Relaxed structures from a DFT study of interstitial H near the interface of Al2SiO5 on GaN(0001)

They can include metastable forms and reference structures, such as a clean host or a free molecule. Learned potentials proposed many of the starting structures, and made any amorphous part.

A periodic cell (Al60Ga150H9N150O152Si30, charge -1), relaxed in HSE06:
551
Lattice="11.037 11.47 0 -11.92 11.47 0 0.5053 -0.5656 23.5528" pbc="T T T"
N 0.442 1.659 0.04
N -8.336 12.398 -0.002
N 3.138 12.4 0.042
N 2.696 3.962 0.07
N -3.403 5.551 0.088
N -1.195 7.844 0.079
N -4.24 8.601 0.056
N 7.233 8.605 0.054
N -10.481 10.145 0.056
N 0.993 10.134 0.055
N -2.097 10.868 0.084
N 9.371 10.869 0.084
N 0.022 13.136 0.075
N 2.25 15.438 0.103
N -3.851 17.015 0.092
N -1.639 19.318 0.081
Ga 3.637 7.536 0.541
Ga -3.461 12.194 0.501
Ga 8.013 12.197 0.5
Ga -6.527 12.955 0.453
Ga 4.938 12.967 0.5
Ga -1.601 6.003 0.63
Ga -4.785 6.823 0.637
Ga -7.844 7.546 0.554
Ga -5.628 9.835 0.57
Ga 5.846 9.832 0.569
Ga -8.659 10.584 0.63
Ga 2.814 10.559 0.603
Ga -4.369 15.197 0.579
Ga 7.127 15.203 0.552
Ga -7.41 15.998 0.557
Ga 4.063 15.991 0.591
Ga 0.973 16.775 0.644
Ga -2.056 17.476 0.63
Ga -5.229 18.292 0.632
Ga -0.798 3 0.651
Ga 1.432 5.282 0.658
Ga 0.59 8.324 0.668
Ga -2.542 9.08 0.734
Ga -11.819 11.383 0.723
Ga -0.334 11.379 0.728
Ga -9.693 13.657 0.66
Ga 1.795 13.667 0.703
Ga -1.243 14.475 0.663
Ga 0.144 19.812 0.672
Ga -2.989 20.552 0.733
N -6.457 12.857 2.383
N -3.89 3.74 2.52
N -7.864 7.572 2.545
N 3.612 7.579 2.534
N -5.623 9.861 2.533
N 5.845 9.884 2.533
N -3.427 12.151 2.482
N 8.021 12.159 2.483
N 4.95 12.919 2.482
N -4.359 15.198 2.538
N -7.395 16.042 2.489
N 2.205 2.171 2.551
N -0.814 2.982 2.595
N 1.45 5.27 2.602
N -1.648 6.034 2.583
N -4.754 6.803 2.591
N 0.567 8.326 2.599
N -2.528 9.095 2.648
N 2.756 10.624 2.563
N -8.71 10.662 2.582
N -0.34 11.376 2.644
N 1.845 13.667 2.625
N -1.239 14.451 2.605
N 4.063 15.973 2.561
N 0.981 16.771 2.593
N -2.103 17.509 2.583
N -5.191 18.291 2.586
N 0.121 19.813 2.602
N -2.978 20.569 2.647
N -0.805 22.838 2.638
Ga -5.193 11.647 3.147
Ga 0.503 1.695 3.239
Ga -2.579 2.469 3.177
Ga 2.828 3.915 3.22
Ga -0.315 4.759 3.217
Ga -3.43 5.521 3.187
Ga -6.536 6.296 3.177
Ga 4.947 6.303 3.161
Ga 1.891 7.039 3.236
Ga -1.2 7.811 3.237
Ga -4.321 8.587 3.211
Ga 7.155 8.594 3.21
Ga 4.076 9.344 3.181
Ga -7.405 9.367 3.184
Ga -10.458 10.138 3.242
Ga 1.006 10.109 3.241
Ga -2.123 10.896 3.23
Ga 9.344 10.895 3.229
Ga 6.269 11.659 3.171
Ga 3.199 12.399 3.201
Ga -8.242 12.524 3.23
Ga -3.034 13.942 3.179
Ga -6.203 14.657 3.193
Ga 5.386 14.702 3.166
Ga 2.304 15.473 3.2
Ga -0.784 16.239 3.221
Ga -3.894 16.977 3.187
Ga 1.441 18.541 3.24
Ga -1.647 19.288 3.237
Ga 0.079 13.172 3.255
H -7.816 14.143 3.859
N -2.559 2.463 5.136
N -3.434 5.524 5.146
N -6.531 6.286 5.136
N 4.946 6.288 5.129
N 4.071 9.352 5.146
N -5.203 11.656 5.123
N 6.277 11.652 5.134
N -2.984 13.932 5.139
N 5.391 14.699 5.126
N -3.864 17.002 5.149
N 0.536 1.694 5.193
N 2.717 4.011 5.199
N -0.343 4.761 5.166
N 1.867 7.069 5.185
N -1.211 7.829 5.185
N -4.322 8.593 5.164
N 7.155 8.594 5.164
N -7.406 9.34 5.151
N -10.497 10.113 5.192
N 0.988 10.123 5.189
N -2.114 10.891 5.177
N 9.361 10.891 5.176
N -8.303 12.347 5.222
N 3.191 12.401 5.16
N 0.101 13.164 5.201
N -6.033 14.716 5.183
N 2.302 15.459 5.16
N -0.774 16.23 5.168
N 1.428 18.531 5.186
N -1.653 19.3 5.184
Ga 0.098 -0.088 5.827
Ga 2.321 2.205 5.808
Ga -0.788 2.976 5.784
Ga -3.882 3.736 5.766
Ga 4.512 4.496 5.768
Ga 1.422 5.28 5.804
Ga -1.664 6.035 5.776
Ga -4.772 6.801 5.768
Ga 6.705 6.795 5.765
Ga -7.833 7.565 5.797
Ga 3.644 7.562 5.793
Ga 0.557 8.343 5.826
Ga -2.555 9.1 5.795
Ga 8.923 9.099 5.796
Ga -5.653 9.874 5.784
Ga 5.828 9.866 5.788
Ga -8.73 10.595 5.84
Ga 2.756 10.617 5.819
Ga -0.348 11.38 5.83
Ga -3.445 12.163 5.789
Ga 8.04 12.16 5.794
Ga -6.54 12.936 5.775
Ga 4.951 12.924 5.778
Ga 1.871 13.679 5.811
Ga -1.23 14.446 5.788
Ga -4.298 15.214 5.785
Ga 4.069 15.979 5.771
Ga 0.991 16.742 5.796
Ga -2.102 17.51 5.777
Ga 0.111 19.811 5.827
N -0.785 2.977 7.739
N -3.88 3.733 7.722
N 4.503 4.513 7.732
N -1.652 6.039 7.722
N -4.776 6.797 7.721
N 6.704 6.798 7.721
N -7.834 7.56 7.745
N 3.644 7.565 7.742
N -5.655 9.87 7.744
N 5.824 9.87 7.744
N -3.425 12.158 7.744
N 8.052 12.158 7.745
N -6.537 12.931 7.736
N 4.94 12.932 7.728
N -1.22 14.447 7.741
N -4.305 15.207 7.743
N 4.061 15.98 7.726
N 0.994 16.744 7.745
N -2.087 17.51 7.723
N 0.086 -0.097 7.798
N 2.301 2.203 7.79
N 1.427 5.282 7.757
N 0.566 8.361 7.782
N -2.55 9.095 7.751
N 8.928 9.094 7.752
N -8.736 10.6 7.81
N 2.747 10.616 7.786
N -0.354 11.376 7.797
N 1.865 13.673 7.782
N 0.124 19.825 7.784
Ga -3.43 5.534 8.304
Ga -5.207 11.668 8.343
Ga 6.273 11.665 8.343
Ga -3.867 17.008 8.31
Ga 0.523 1.697 8.39
Ga -2.544 2.474 8.37
Ga 2.75 4.006 8.383
Ga -0.331 4.76 8.356
Ga -6.535 6.279 8.398
Ga 4.943 6.279 8.396
Ga 1.888 7.06 8.388
Ga -1.206 7.825 8.359
Ga -4.327 8.582 8.355
Ga 7.152 8.579 8.357
Ga -7.408 9.323 8.431
Ga 4.068 9.326 8.423
Ga -2.133 10.87 8.419
Ga 9.348 10.869 8.42
Ga -8.281 12.389 8.402
Ga 3.199 12.392 8.407
Ga 0.083 13.167 8.391
Ga -2.98 13.943 8.377
Ga -6.095 14.719 8.354
Ga 5.38 14.717 8.36
Ga 2.311 15.475 8.388
Ga -0.769 16.23 8.354
Ga 1.447 18.528 8.387
Ga -1.647 19.295 8.362
Ga -10.493 10.135 8.476
Ga 0.988 10.138 8.468
N -3.407 5.546 10.232
N -3.846 17.02 10.238
N -2.531 2.492 10.333
N -0.315 4.754 10.309
N 1.894 7.056 10.322
N -1.172 7.812 10.298
N -4.338 8.568 10.298
N 7.14 8.569 10.299
N -5.209 11.696 10.27
N 6.267 11.697 10.268
N -2.968 13.96 10.339
N -6.104 14.737 10.308
N 5.372 14.735 10.308
N -0.753 16.225 10.307
N 1.453 18.523 10.321
N -1.612 19.283 10.301
N 0.501 1.692 10.358
N 2.738 4.005 10.359
N -6.54 6.256 10.358
N 4.938 6.26 10.359
N -7.407 9.295 10.385
N 4.068 9.299 10.378
N -2.17 10.859 10.402
N 9.306 10.86 10.403
N -8.282 12.385 10.38
N 3.197 12.386 10.378
N 0.063 13.163 10.357
N 2.298 15.474 10.359
N -10.505 10.17 10.493
N 0.976 10.172 10.486
Ga -3.881 3.793 10.849
Ga -1.649 6.039 10.846
Ga -4.322 15.264 10.847
Ga -2.089 17.51 10.848
Ga 2.287 2.204 10.879
Ga -4.761 6.778 10.882
Ga 6.717 6.777 10.885
Ga 0.58 8.323 10.94
Ga -5.634 9.884 10.895
Ga 5.842 9.883 10.894
Ga -6.518 12.94 10.93
Ga 4.961 12.938 10.935
Ga 1.846 13.674 10.882
Ga 0.14 19.792 10.944
Ga -0.779 3.006 10.973
Ga 4.497 4.505 11.034
Ga 1.431 5.3 10.95
Ga -2.57 9.019 10.993
Ga 8.907 9.019 10.994
Ga -0.436 11.409 11.042
Ga 11.042 11.409 11.044
Ga -3.482 12.186 10.959
Ga 7.996 12.187 10.956
Ga -1.219 14.476 10.974
Ga 4.056 15.975 11.038
Ga 0.99 16.77 10.953
Ga -7.841 7.519 11.108
Ga 3.636 7.521 11.107
Ga -8.664 10.593 11.107
Ga 2.813 10.592 11.107
H -2.46 8.656 12.48
H -2.902 20.125 12.48
O -5.476 10.336 12.609
O 6 10.338 12.608
O 2.231 2.094 12.744
O -3.908 3.832 12.698
O -1.687 5.674 12.693
O -4.63 6.41 12.671
O 1.792 13.563 12.745
O -4.347 15.302 12.698
O -2.125 17.144 12.694
O -5.071 17.88 12.673
O 0.956 8.186 12.751
O -3.579 12.56 12.829
O 7.898 12.561 12.826
O -6.467 13.295 12.794
O 5.012 13.295 12.796
O 0.52 19.649 12.756
O -0.398 0.383 12.898
O -0.376 3.162 12.882
O 4.156 4.164 12.911
O 1.18 5.458 12.854
O 3.558 7.079 12.886
O -8.189 10.452 12.88
O 3.289 10.458 12.878
O -0.838 11.853 12.897
O -0.813 14.632 12.881
O 3.715 15.633 12.912
O 0.741 16.925 12.855
O 3.12 18.541 12.885
Al -4.812 13.738 13.41
Al 6.667 13.738 13.413
Al 0.614 1.781 13.51
Al -0.341 4.836 13.48
Al -3.284 5.433 13.496
Al 0.174 13.251 13.511
Al -0.782 16.305 13.482
Al -3.724 16.901 13.495
Al -8.058 13.714 13.596
Al 3.422 13.715 13.6
Al 2.149 6.653 13.783
Al 1.706 18.126 13.781
Al -2.419 11.666 13.881
Al 9.058 11.664 13.876
O -3.336 10.102 13.999
O 8.141 10.1 13.996
Si -5.021 10.079 14.092
Si 6.456 10.079 14.09
Si 0.552 8.818 14.18
Si 0.112 20.287 14.182
Al -5.118 7.045 14.273
Al 6.361 7.043 14.275
Si 4.276 4.767 14.439
O -10.142 10.198 14.448
O 1.338 10.198 14.447
Si -8.611 10.803 14.376
Si 2.867 10.804 14.375
Si 3.834 16.239 14.439
O -0.983 8.888 14.467
O -1.425 20.356 14.465
O -3.345 7.042 14.607
O -5.521 8.649 14.622
O 5.957 8.648 14.619
O -8.468 12.372 14.643
O 3.013 12.372 14.645
O -3.786 18.508 14.608
O 5.555 5.606 14.831
Al -2.643 8.642 14.836
Al 8.836 8.639 14.834
O 5.116 17.076 14.829
O -2.723 4.49 14.872
O -3.155 15.958 14.869
O 2.95 5.512 15.094
O 1.152 7.535 15.072
O -4.806 13.875 15.082
O 6.67 13.876 15.085
O -7.828 14.725 15.128
O 3.651 14.727 15.13
O 2.51 16.984 15.095
O 0.713 19.006 15.075
O 0.779 1.715 15.183
O -5.437 11.184 15.16
O 6.041 11.183 15.159
O 0.344 13.187 15.183
O -0.284 5.249 15.257
O -0.72 16.721 15.258
O -2.198 12.234 15.46
O 9.27 12.232 15.454
O -7.92 10.289 15.833
O 3.558 10.288 15.832
Si -1.71 4.76 16.021
Si -2.147 16.232 16.021
Al 0.104 6.757 16.433
O 8.616 9.245 16.401
O -2.855 9.252 16.402
Al -0.335 18.227 16.433
Al 1.083 0.837 16.573
Al -6.299 11.1 16.645
Al 5.176 11.1 16.643
Al 0.637 12.304 16.572
Si -5.239 13.909 16.577
Si 6.235 13.909 16.581
Al -8.275 13.872 16.738
Al 3.195 13.875 16.739
O -1.374 3.368 16.837
O -6.604 12.99 16.833
O 4.871 12.99 16.834
O -1.806 14.843 16.838
O -10.692 10.592 16.884
O 0.782 10.59 16.879
O -2.212 17.586 16.95
O 1.768 3.515 16.955
Al 2.78 5.043 16.961
O -1.773 6.112 16.953
Al -2.424 12.835 17.01
Al 9.049 12.831 17.004
O 1.334 14.984 16.953
Al 2.342 16.516 16.962
O -5.323 15.36 17.219
O 6.156 15.356 17.231
O -9.215 12.459 17.3
O 2.26 12.457 17.299
O 1.47 6.187 17.416
O -0.306 8.162 17.389
Al -8.811 10.643 17.384
Al 2.665 10.642 17.382
O 1.029 17.656 17.418
O -0.747 19.634 17.384
O -4.137 13.083 17.528
O 7.338 13.085 17.534
Al 0.23 3.245 17.679
O 4.005 3.883 17.742
O 3.893 6.606 17.69
O -4.762 6.761 17.742
O 6.718 6.772 17.741
Al -0.203 14.716 17.682
O 3.563 15.352 17.746
O 3.452 18.068 17.69
Si -3.323 9.703 17.821
Si 8.152 9.702 17.819
O -4.933 10.136 17.762
O 6.542 10.138 17.763
O -0.17 1.393 17.868
O -0.605 12.864 17.871
Si 0.405 9.431 17.967
Si -0.034 20.9 17.967
Al -3.041 6.727 18.225
O -9.443 9.055 18.187
O 2.035 9.057 18.185
O -7.255 10.802 18.203
O 4.22 10.805 18.202
O -2.541 11.19 18.225
O 8.933 11.19 18.218
Al -3.481 18.2 18.225
Si -6.156 6.886 18.521
Si 5.323 6.893 18.519
Al 2.42 7.325 18.452
Al 1.981 18.793 18.453
Al -6.363 15.549 18.596
Al 5.11 15.547 18.603
O -3.021 8.438 18.795
O 8.458 8.443 18.799
O -0.166 4.105 19.128
O -0.594 15.575 19.134
O -6.508 8.297 19.247
Al -6.031 10.045 19.207
Al 5.445 10.054 19.209
O -0.223 10.207 19.199
Al 10.312 11.622 19.241
O -0.67 21.67 19.198
O -2.639 5.31 19.271
O 4.97 8.304 19.252
Al -1.164 11.629 19.251
O -3.069 16.781 19.265
Al -4.367 13.204 19.397
Al 7.096 13.206 19.399
O -2.737 14.014 19.425
O -2.316 2.549 19.452
O 5.372 5.584 19.545
O -5.711 14.288 19.631
O 5.748 14.285 19.648
Si -2.14 15.554 19.647
O 4.928 17.051 19.554
Si -1.705 4.089 19.654
O -4.807 11.551 19.977
O 6.659 11.555 19.979
O 2.062 6.969 20.055
O 1.629 18.426 20.055
O -0.796 0.904 20.888
O -1.233 12.377 20.904
O -6.118 10.006 21.062
O 5.347 10.018 21.069
O 1.419 2.57 21.31
O -1.335 3.813 21.28
O 2.319 4.731 21.307
O -2.086 7.289 21.318
O 6.347 7.506 21.345
O -3.431 9.819 21.323
O 8.031 9.844 21.349
O -10.178 11.095 21.305
O 1.291 11.096 21.323
O -4.237 13.476 21.326
O 7.222 13.464 21.345
O 0.978 14.041 21.331
O -1.776 15.281 21.276
O 1.881 16.2 21.331
O -2.526 18.781 21.317
O -5.133 7.492 21.36
O -8.554 9.042 21.375
O 2.922 9.05 21.376
O -7.305 14.127 21.39
O 4.163 14.094 21.426
Al -2.04 2.148 21.534
Al -5.825 5.878 21.524
Al 5.663 5.884 21.513
O 0.297 6.03 21.49
Si 2.407 6.358 21.502
O 4.042 6.688 21.498
Al 4.6 8.441 21.549
O 0.228 8.647 21.471
Si -4.707 10.774 21.465
Si 6.75 10.792 21.48
Si -5.67 14.425 21.509
Si 5.794 14.41 21.523
O -5.216 15.968 21.485
O 6.239 15.954 21.508
O -0.144 17.505 21.492
Si 1.964 17.832 21.509
O 3.601 18.156 21.516
O -0.204 20.12 21.474
Al 0.472 4.234 21.609
Al -6.877 8.443 21.566
Al -2.476 13.62 21.551
Al 0.025 15.707 21.607
Al 0.827 0.992 21.748
Al -3.55 8.117 21.715
Al 7.925 8.132 21.713
Al 3.053 3.215 21.787
Si -9.956 9.597 21.838
Si 1.514 9.591 21.835
Al 0.387 12.465 21.773
Al 2.606 14.682 21.814
Si -0.603 7.313 21.878
Si -1.043 18.791 21.88
H -7.895 11.805 22.535
H -2.933 5.003 22.623
H -1.584 10.218 22.62
H 9.88 10.223 22.621
H 3.589 11.836 22.577
H -3.392 16.454 22.627
N -4.724 11.116 23.221
N 6.73 11.129 23.251
N -2.019 1.934 23.429
N 2.317 6.519 23.377
N -2.457 13.406 23.441
N -5.605 14.165 23.388
N 5.868 14.164 23.424
N 1.871 18 23.384
N 0.216 4.17 23.534
N -6.01 5.722 23.545
N 5.477 5.734 23.509
N 4.626 8.746 23.503
N -6.854 8.751 23.514
N -0.233 15.643 23.534
